O vacancy with added NH near the interface of Al2O3 on GaN(0001), 0.8 Å from the Ga-face GaN (0001) interface (interface 1) into the amorphous Al₂O₃
functional: r²SCAN
remark: one site in one model; a lower structure may be missing; not checked against measurements
binding energy relative to the gas-phase NH radical (positive when bound), Fermi energy at the VBM of GaN: 3.34 eV
ΔEb (positive if bound) vs. free •NH, EF = (E_VBM + E_CBM)/2 of GaN: 5.71 eV

regular Ge-Ge bond with added NH near the interface of nitrided GeO2 on Ge(001), located in Ge, interface 2 at a distance of 1.1 Å
functional: r²SCAN
remark: one site in one model; a lower structure may be missing; the defect moves or rebonds away from this site; not checked against measurements
NH-radical binding energy (bound if >0), q = 0 before and after binding: 3.59 eV
binding energy of NH (positive for bound) referenced to the free NH radical, EF at the valence-band maximum of Ge: 3.59 eV
energy released on binding a free NH radical, Fermi level at the middle of the Ge band gap: 3.59 eV
energy to remove the bound NH as a free radical, with EF at the CBM of Ge: 3.59 eV